First-principles data

WC gives strontium lead magnesium hydride (SrPbMgH6) (P3m1, trigonal) a theoretical band-gap energy of 1.08 eV.

DFT-r2SCAN predicts that GaIn5P3Sb3 (P3m1, trigonal) (+1.2% axial strain in the [0001] direction) has a theoretical band-gap energy of 0.00 eV.

B3LYP gives CI4 (I-42m) (-0.8% uniaxial strain along [110]) a theoretical band-gap energy of 2.40 eV.

HSE06+D3(BJ) gives bromoform (CHBr3) (P6_3, hexagonal) a theoretical band-gap energy of 5.01 eV.

optB86b-vdW gives lutetium zinc germanide (LuZnGe) (P6_3/mmc, hexagonal) (in the LaZnGe lattice) a theoretical band-gap energy of 0.00 eV.

DFT-PBEsol predicts that Ag5Cd2 intermetallic (P-1, triclinic) has a theoretical band-gap energy of 0.00 eV.

DFT-r2SCAN predicts that Ag2CuAu9 intermetallic (C2/m, monoclinic) (under biaxial strain of +0.75% in the (100) plane) has a theoretical band-gap energy of 0.00 eV.

DFT (LDA) gives rubidium sodium rhodium fluoride (RbNaRhF6) (P312, trigonal) a theoretical band-gap energy of 0.00 eV.